rhombohedral ThMnI6 (R3), anion: I
functional: r2SCAN+rVV10
energy of hydrolysis to HI: 0.19 eV per H₂O